DFT results

crystal; theory; work of interfacial separation [J m⁻²]; shortest film–substrate distance [Å]; interfacial dipole energy [eV]
R-3m MgCN2(01-12) on Pa-3 MgTe2(100); r2SCAN+rVV10; 0.45; 2.23; -1.10
P6_3/mmc InSe(0001)/Pbam Pb3O4(110) interface; r2SCAN+rVV10; 0.25; 3.13; 0.07